DFT-r2SCAN predicts that Mg4Rh3 in I4/mmm (remark: metallic, and in good metals electrons carry most of the heat) has a bulk modulus divided by modulus of rigidity of 1.75, a P-wave velocity VP of 5.13 km s⁻¹, a sound velocity vT (shear mode) of 2.92 km s⁻¹, a vm of 3.25 km s⁻¹, a ΘD of 386 K and a glass limit of κ_lat of 0.98 W m-1 K-1.